DFT results

Task: estimate the LAK + Landauer transport result for the hcp Ru(0001) / ThSi2-type LaSi2(100) junction (listed from the bottom up, matched at 30:3 surface cells, strained by up to 1.5%, each crystal's close-packed rows turned from the last one's by 26°) (remark: the same calculation in r2SCAN missed its lab check on sharp joins of pure metals; an idealized interface).
Answer: specific resistance 2.98 fΩ m², mean electron reflection probability (incident from the lower Ru) 86.2 %, mean electron reflection probability (incident from the upper LaSi2) 55.4 % and Landauer conductance per area 0.2377 ×10¹⁵ S/m²

Q: What does LDA + Landauer transport give for the Σ9 (114)[1-10] symmetric tilt grain boundary in rock-salt ZrN (remark: the same calculation in r2SCAN missed its lab check on pure metals' clean boundaries; its magnetic state is unsure)?
A: The specific resistance is 2.47 fΩ m², the mean electron reflection probability is 73.0 % and the Landauer conductance per area is 0.2954 ×10¹⁵ S/m².

Q: What does PBEsol + Landauer transport give for the rock-salt ZrN(001) / hcp Ru(0001) junction (bottom layer named first, 3:5 surface-cell coincidence, residual strain ≤ 1.1%, close-packed rows at 14° to those of the preceding crystal) (remark: the same calculation in r2SCAN missed its lab check on sharp joins of pure metals; an idealized interface)?
A: The specific resistance is 2.02 fΩ m², the mean electron reflection probability (incident from the lower ZrN) is 65.8 %, the mean electron reflection probability (incident from the upper Ru) is 78.6 % and the Landauer conductance per area is 0.3582 ×10¹⁵ S/m².

Q: What does PBEsol + Landauer transport give for the Σ5 (740)/(810)[001] asymmetric tilt grain boundary in fcc Rh (remark: the same calculation in r2SCAN missed its lab check)?
A: The specific resistance is 0.466 fΩ m², the mean electron reflection probability (incident from the (740) grain) is 52.0 %, the mean electron reflection probability (incident from the (810) grain) is 52.5 % and the Landauer conductance per area is 1.120 ×10¹⁵ S/m².

Q: What does PBEsol + Landauer transport give for the hcp Ru(0001) / L12 Al3Zr(111) junction (bottom layer named first, 13:3 surface-cell coincidence, residual strain ≤ 1.3%, close-packed rows at 16° to those of the preceding crystal) (remark: the same calculation in r2SCAN missed its lab check on sharp joins of pure metals; an idealized interface)?
A: The specific resistance is 1.72 fΩ m², the mean electron reflection probability (incident from the lower Ru) is 77.3 %, the mean electron reflection probability (incident from the upper Al3Zr) is 52.3 % and the Landauer conductance per area is 0.3774 ×10¹⁵ S/m².

Q: What does r²SCAN + Landauer transport give for the Σ7 (321)[-111] symmetric tilt grain boundary in fcc Au (remark: this method missed its lab check)?
A: The specific resistance is 0.258 fΩ m², the mean electron reflection probability is 18.5 % and the Landauer conductance per area is 0.7173 ×10¹⁵ S/m².

Q: What does PBEsol + Landauer transport give for the (115)[11̄0] symmetric tilt grain boundary in C11b MoSi₂ (remark: the same calculation in r2SCAN missed its lab check on pure metals' clean boundaries; sensitive to the cell, as the crystal has few channels)?
A: The specific resistance is 8.61 fΩ m², the mean electron reflection probability is 57.0 % and the Landauer conductance per area is 0.06622 ×10¹⁵ S/m².

Task: estimate the PBEsol + spin-orbit coupling + Landauer transport result for the asymmetric 61.9° grain boundary (1 -5 5)/(-7 -1 1) (Σ17) in fluorite PtAl2 (remark: the same calculation in r2SCAN missed its lab check on pure metals' clean boundaries; may depend on the cell's size; a form of nearly equal energy has another resistance; may not be converged).
Answer: specific resistance 1.46 fΩ m², mean electron reflection probability (incident from the (1 -5 5) grain) 55.5 %, mean electron reflection probability (incident from the (-7 -1 1) grain) 56.1 % and Landauer conductance per area 0.3820 ×10¹⁵ S/m²

Q: What does PBEsol + spin-orbit coupling + Landauer transport give for the Σ49 (9-14)[11-2] symmetric tilt grain boundary in bcc Ta (remark: the same calculation in r2SCAN missed its lab check; may include another fault beside the boundary; may depend on the cell's size)?
A: The specific resistance is 1.44 fΩ m², the mean electron reflection probability is 72.0 % and the Landauer conductance per area is 0.4990 ×10¹⁵ S/m².

Q: What does PBEsol + Landauer transport give for the Σ33 (714)[11-2] symmetric tilt grain boundary in fcc Cu (remark: the same calculation in r2SCAN missed its lab check)?
A: The specific resistance is 0.127 fΩ m², the mean electron reflection probability is 12.8 % and the Landauer conductance per area is 1.010 ×10¹⁵ S/m².

Task: estimate the r²SCAN + Landauer transport result for the fcc Rh(111) / 7 atomic planes of N-terminated WC-type TaN(0001) / fcc Rh(111) junction (listed from the bottom up, matched at 16:13:16 surface cells, strained by up to 1%, each crystal's close-packed rows turned from the last one's by 14° then 14°, the two leads twinned) (remark: this method missed its lab check on sharp joins of pure metals; an idealized interface; it has moments that may be an artifact).
Answer: specific resistance 9.06 fΩ m², mean electron reflection probability 95.3 % and Landauer conductance per area 0.1051 ×10¹⁵ S/m²

Q: What does PBEsol + spin-orbit coupling + Landauer transport give for the Σ27 (115)[1-10] symmetric tilt grain boundary in CsCl-type IrAl (remark: the same calculation in r2SCAN missed its lab check on pure metals' clean boundaries)?
A: The specific resistance is 8.49 fΩ m², the mean electron reflection probability is 72.8 % and the Landauer conductance per area is 0.08576 ×10¹⁵ S/m².

Q: What does PBEsol + Landauer transport give for an N-terminated rock-salt TaN(111) barrier layer of 7 atomic planes between bcc Mo(110) leads (stack listed bottom to top, 6:5:6 surface unit cells, maximum strain 0.9%, twist between close-packed rows of successive crystals 19° then 19°) (remark: the same calculation in r2SCAN missed its lab check on sharp joins of pure metals; an idealized interface)?
A: The specific resistance is 2.83 fΩ m², the mean electron reflection probability is 77.6 % and the Landauer conductance per area is 0.2741 ×10¹⁵ S/m².

Task: estimate the PBEsol + Landauer transport result for the (11-20) twin boundary in WC-type WC (remark: the same calculation in r2SCAN missed its lab check on pure metals' clean boundaries).
Answer: specific resistance 12.8 fΩ m², mean electron reflection probability 79.3 % and Landauer conductance per area 0.06208 ×10¹⁵ S/m²

Task: estimate the PBEsol + spin-orbit coupling + Landauer transport result for the Σ17 (530)[001] symmetric tilt grain boundary in C11b WSi2 (remark: the same calculation in r2SCAN missed its lab check on pure metals' clean boundaries; sensitive to the cell, as the crystal has few channels).
Answer: specific resistance 8.97 fΩ m², mean electron reflection probability 54.4 % and Landauer conductance per area 0.06064 ×10¹⁵ S/m²

Task: estimate the r²SCAN + Landauer transport result for the (110)//(001) interphase boundary between BCC Mo and C49-structured HfSi₂ (bottom layer named first, 12:3 surface-cell coincidence, residual strain ≤ 2.9%, close-packed rows at 17° to those of the preceding crystal) (remark: this method missed its lab check on sharp joins of pure metals; an idealized interface; may not be converged).
Answer: specific resistance 3.12 fΩ m², mean electron reflection probability (incident from the lower Mo) 82.1 %, mean electron reflection probability (incident from the upper HfSi2) 50.2 % and Landauer conductance per area 0.2122 ×10¹⁵ S/m²